DFT results

ε-NbN (partner: Zn(0001)) was studied in r2SCAN+rVV10, where its r2SCAN+rVV10 work of adhesion W_ad with Zn(0001) equals 2.30 J/m2, its wetting ratio with the zinc (0001) surface calculated using r2SCAN with the rVV10 van der Waals correction equals 1.94 and its γ_int with Zn(0001) (r²SCAN+rVV10) equals 1.17 J/m2.

Within r2SCAN+rVV10, Zr6Re6AlSi5 (P-62m) is found to have a r2SCAN+rVV10 work of adhesion W_ad with Zn(0001) of 3.48 J/m2 and a wetting ratio with the zinc (0001) surface calculated using r2SCAN with the rVV10 van der Waals correction of 2.92.